| Crystal | Space group | Case | Theory | Remark | Result |
|---|---|---|---|---|---|
| hydroxylated monoclinic HfO2(-111) with terminal and bridging OH densities of 2.3 and 2.3 nm⁻² respectively | - | band of the Hf-O stretch of O bonded to two Hf and Ru (mixed with the skeletal bend at Hf bonded to six O; one mode per cell) at the reacting site after the step O-H* + Ru(EtCp)(dmpd) → O-Ru(EtCp)* + Hdmpd (dmpd = 2,4-dimethylpentadienyl), cell area 1.3 nm² | rev-vdW-DF2 | the product may have lower forms | mean length of the stretching bonds 2.006 Å |
| amorphous gallium-zinc oxide (1:5 Ga:Zn) | - | Zn atom (bonded to 4 O; 2.45 Å from the defect) at interstitial H (charge +1; as a hydroxyl; nearest metals Zn at 2.4 Å, Zn at 2.4 Å, Zn at 2.5 Å, Zn at 2.5 Å and Zn at 2.7 Å) | HSE06 on r2SCAN geometries | such values missed their lab check; a learned potential made the glass | quadrupole coupling C_Q of ⁶⁷Zn -19.6 MHz |
| low-cristobalite SiO2 (101) facet terminated by single silanols at 4.9/nm² | - | surface O atom (bonded to H and Si, and to Y of the adsorbate; donating an H bond to O; 0.1 Å above the adsorbate-free surface's top heavy atom) beside intact adsorbed Y(EtCp)3, coverage 0.61 × 10¹⁴ cm⁻² | r2SCAN ΔSCF on r2SCAN+rVV10 geometries | its lab check passed, but had no case like this | core-level O 1s binding energy (from the vacuum level of the adsorbate-free surface, calibrated to one measured line) 538.61 eV; core-level O 1s binding-energy shift (relative to the substrate's own line) 0.64 eV; initial-state part of the O 1s shift (relative to the substrate's own line) 0.68 eV; final-state (screening) part of the O 1s shift (relative to the substrate's own line) -0.04 eV |
| wurtzite GaN | P63mc | Ge on Ga's site next to interstitial N, charge +1, C1 but nearly Cs symmetry | HSE06 at r2SCAN's lattice | - | bond length N-N (at the defect) 1.329 Å |
| hexagonal La2O3 | P-3m1 | vanadium (V, which isn't a vacancy) on La's site, net spin 0 μB at charge +2 and 1 μB at charge +1 | DD-r2SCAN | the host also self-traps holes; such values missed their lab check | vertical emission energy if radiative (hole capture at charge +1) 1.35 eV; vertical photoionization energy (hole release from charge +2) 4.23 eV |
| diamond cubic Si | Fd-3m | Co_i-Zn_Si associate, charge -1, spin 1, about C3v symmetry, nucleus: Si with 4 Si at 2.34 to 2.37 Å, 4.44 Å from the atom with the most spin, mean of 6 alike | DD-PBE0 on HSE06 geometries | - | net spin on the atom (in its Voronoi cell) 0.013 electrons |
| w-AlN | - | Mg_Al-B_Al associate, charge +1, spin 1, about Cs symmetry, nucleus: Al with 4 N at 1.86 to 1.90 Å, 1.9 Å from the atom with the most spin, mean of 2 alike | DD-PBE0 on HSE06 geometries | - | quadrupole coupling eQVzz/h of ²⁷Al 4.08 MHz; net spin on the atom (in its Voronoi cell) 0.003 electrons |
| supported Fe_4 cluster on a single layer of MoTe2 | - | most stable configuration found, no reaction with the surface | rev-vdW-DF2 | the same calculation in r2SCAN+rVV10 missed its lab check; an atom lies within the surface; includes the cost of raising sunken adatoms to the surface; rests on an intact structure that is metastable against reacting with the surface; a cluster changed between flat and heaped in this method; the flat form isn't level | binding energy per atom against isolated adatoms (positive if bound) -0.88 eV; energy to detach one atom as an isolated adatom -1.23 eV |
| bare Cu(111) slab | - | surface Cu atom (bonded to 9 Cu, and to W of the adsorbate; 0.3 Å below the adsorbate-free surface's top heavy atom) beside the adsorbed product of the step WCl5 → WCl4* + Cl*, coverage 1.14 × 10¹⁴ cm⁻² | r2SCAN ΔSCF on r2SCAN+rVV10 geometries | its lab check passed, but had no case like this; may be in another magnetic state; the product may have lower forms | core-level Cu 2p3/2 binding energy (from the Fermi level, calibrated to one measured line) 932.86 eV; core-level Cu 2p3/2 binding-energy shift (relative to the substrate's own line) 0.05 eV; initial-state part of the Cu 2p3/2 shift (relative to the substrate's own line) 0.74 eV; final-state (screening) part of the Cu 2p3/2 shift (relative to the substrate's own line) -0.69 eV |
| elementary step NH3* ⟶ NH2* + H* on a Ru(0001) surface precovered with hexafluoroacetylacetonate at 1.3 nm⁻² | - | 1.59 nm² cell, hfac: hexafluoroacetylacetonate | RPBE//rev-vdW-DF2 | - | activation barrier from the adsorbed reactant 1.58 eV; reverse activation barrier from the separately adsorbed products 1.24 eV |
| CH3CHI on F/Mo(110) at an F precoverage of 10.7 atoms/nm² | - | surface cell area 1.12 nm² | rev-vdW-DF2 | the layer rearranges into a higher form than its reference, and a lower one may exist; an adsorbed state may be short-lived; the layer has a lower arrangement that the search missed | net Bader charge on the adsorbate -0.23 e; work function change on adsorption -0.64 eV; highest harmonic wavenumber of the adsorbate 3044 cm-1 |
| Si substituting for Co at the coincidence interface of B20 CoSi(001) with Ti-terminated TiN(111) | - | one antisite atom per 1.15 nm², matched at 6:15 surface cells, rotated by 0°, TiN strained by 1.5% and -2.4% | PBEsol | not checked against measurements; an idealized interface, with no sites tried inside the TiN; the interface was relaxed in a higher electronic state | segregation energy from a substitutional site in bulk CoSi (negative if bound) (most stable site) -1.74 eV |
| 4H-SiC | P63mc | Ag on Si's site, 4H polytype, charge 0, spin 3/2, on the hexagonal site of Si, about C3v symmetry, nucleus: Si with 4 C at 1.85 to 1.89 Å, 3.13 Å from the atom with the most spin, mean of 3 alike | PBEsol on HSE06 geometries | the isotropic part lacks core polarization | isotropic ²⁹Si hyperfine coupling a 2.61 MHz; axial ²⁹Si hyperfine coupling b (A∥ = a + 2b) -0.39 MHz |
| antiparallel bilayer of CdI2-type ZnCl2 on GaS sliding from AbbA BaC to AbbA CbA stacking | - | stacking listed bottom to top, anions in uppercase, layers strained to a common in-plane lattice constant | LDA | not checked against measurements | lattice constant 3.508 Å; change in the electrostatic potential step (vacuum above minus below) 17.7 mV; switchable 2D polarization (half the magnitude of the change in the vertical dipole per area) 0.079 pC/m; sliding barrier (out of AbbA BaC stacking) 10.85 meV per unit cell; sliding barrier per area (out of AbbA BaC stacking) 1.018 meV/Å²; sliding barrier (out of AbbA CbA stacking) 9.27 meV per unit cell |
| hydrolytic cleavage of the silicon–oxygen bond of the SiO2 model compound Si(OH)2F-OSi(OH)3 facilitated by aqueous HF | - | 3 added explicit waters, c(etchant) = 1 mol/L, along the associative path | PBE0-D3(BJ)/SMD//B3LYP-D4 | this method missed its lab check | Gibbs energy barrier at 25 °C (largest rise from the reactants or any minimum reached first) 58.5 kJ/mol; log10 of the Eyring rate per bond in s⁻¹ (25 °C, 1 mol/L of etchant) 2.5 |
| adsorbate-free Ag(111) surface | - | ordered monolayer of the phosphonic acid C18H39O3P (R-PO(OH)2 → RPO3* + H2, R = octadecyl), areal density 3.47 nm⁻², 1-molecule supercell | BEEF-vdW on rev-vdW-DF2 geometries | not checked against measurements | reaction energy per molecule (from the uncoated surface and the gas, negative if favourable) -1.02 eV; work function of the uncoated surface 4.63 eV |
| the reaction Al(N(CH3)2)(Me-amd)* → Al(N(CH3)2)* + Me-amd* on Al-terminated Ni2Al3(10-11) | - | Me-amd: N,N'-dimethylacetamidinate | harmonic transition-state theory on optB88-vdW//rev-vdW-DF2 | the same calculation in rev-vdW-DF2 missed its lab check on barriers | log10 of the forward rate constant in s⁻¹ (200 °C) 4.9; log10 of the forward rate constant in s⁻¹ (300 °C) 6.5; log10 of the forward rate constant in s⁻¹ (400 °C) 7.6; log10 of the backward rate constant in s⁻¹ (300 °C, per site at unit coverages) 5.5 |
| B4 ZnO | - | Rh_Zn defect, charge 0, spin 3/2, about C3v symmetry, nucleus: O with 3 Zn at 1.96 Å and 1 Rh at 2.12 Å, 2.12 Å from the atom with the most spin, mean of 3 alike | r2SCAN on HSE06 geometries | in a test radical the isotropic part was over 25% off the all-electron value | isotropic ¹⁷O hyperfine coupling a -23.5 MHz; axial ¹⁷O hyperfine coupling b (A∥ = a + 2b) -5.00 MHz |
| cyclic adsorbate CH(SiH2)CHCHCHCH on the Si termination of HfSi(210) (lattice constants a > c > b) | - | - | rev-vdW-DF2 | - | net Bader charge on the adsorbate -1.43 e; work function change on adsorption (one adsorbate per 1.07 nm²) -0.28 eV; highest harmonic wavenumber of the adsorbate 3101 cm-1 |
| bare W(110) slab | - | surface W atom (bonded to 10 W, and to Cl of the adsorbate; level with the adsorbate-free surface's top heavy atom; one of 2 alike) beside reacted SiCl2 (split into ClSi (on W) and Cl (on W)), coverage 0.88 × 10¹⁴ cm⁻² | PBEsol ΔSCF on r2SCAN+rVV10 geometries | its lab check passed, but had no case like this; other products may be lower | core-level W 4f7/2 binding energy (from the Fermi level, calibrated to one measured line) 31.24 eV; core-level W 4f7/2 binding-energy shift (relative to the substrate's own line) -0.16 eV |
| F-43m 3C-SiC with 1.56% Zn occupancy of the Si site (7.6×10²⁰ cm⁻³) | - | without spin-orbit coupling, periodic arrangement of neutral dopant atoms, undoped bulk r2SCAN cell dimensions | LAK on r2SCAN geometries | not checked against measurements | magnetic moment per dopant 2 μB; magnetic moment on Zn 0.18 μB; magnetic moment on Zn's neighbors 0.66 μB |
| amorphous indium-zinc oxide (2:1 In:Zn) | - | H atom (of a hydroxyl; nearest O at 0.972 and 2.06 Å; its O has In at 2.17 Å (which has 6 O), In at 2.20 Å (6 O)) at interstitial H (charge -1; as a hydroxyl; nearest metals In at 2.4 Å, In at 2.6 Å, Zn at 2.7 Å, Zn at 2.7 Å and In at 2.8 Å) | r2SCAN | such values missed their lab check, which had only other elements; a learned potential made the glass; it may ionize in a larger cell; metals trap two of the electrons, and in HSE06 such forms are almost never as stable as charge +1 | quadrupole coupling C_Q of ²H 0.279 MHz; field-gradient asymmetry η 0.04 |
| C | Fd-3m | H_i-Be_C associate, charge 0, spin 1/2, about Cs symmetry, nucleus: C with 4 C at 1.50 to 1.56 Å, 1.5 Å from the atom with the most spin | HSE06 | probably depends on the cell's size | principal ¹³C hyperfine value (smallest in size) -3.05 MHz; principal ¹³C hyperfine value (middle in size) -10.5 MHz; principal ¹³C hyperfine value (largest in size) -11.4 MHz; core-polarization part of the isotropic ¹³C hyperfine coupling -1.27 MHz |
| an In vacancy near the interface of Al2O3 on As-terminated In0.5Ga0.5As(001) | - | 2.3 Å into the In0.5Ga0.5As from interface 2, the lower As-terminated (001) face of In0.5Ga0.5As against Al2O3, at a site bonded to 4 As | r2SCAN | one site in one model; one charge is only metastable; the defect moves or rebonds away from this site; the same calculation in HSE06 missed its lab check | transition level above valence band of In0.5Ga0.5As (+1/0) 0.60 eV; transition level above valence band of In0.5Ga0.5As (0/-1) 0.67 eV |